DFT results

An Al dopant on a Si site (Al_Si) (site 10 of 10) in SnSi₁₀C (Pm, no. 6) (1 out of 40) was studied in GFN1-xTB (tight binding), where its theoretical highest occupied to lowest unoccupied eigenvalue gap equals 0.000 eV.
Within rMS-RPBEl, V₃AgS₆ (R3̄, no. 148) (remark: doubtful: it includes the strain energy of another functional's geometry) is found to have a ΔH_f of -0.62 eV per atom.
SrCaAuAl(010) surface (Amm2, no. 38) (thickness t = 6.5 Å) was studied in BLYP (remark: doubtful), where its density of states within about 0.2 eV of the Fermi energy equals 0.926 states/eV per atom.
Within DD-r²SCANH, Cu2GaAlSe4 (I-42m) is found to have a theoretical widest gap in the density of states around E_F of 1.421 eV and a theoretical highest occupied to lowest unoccupied eigenvalue gap of 1.421 eV. Experimentally, CuAl0.5Ga0.5Se2 (alloy) has a band gap of 2.21 eV (single crystal, 10 K, from A exciton series, wavelength-modulated reflectivity).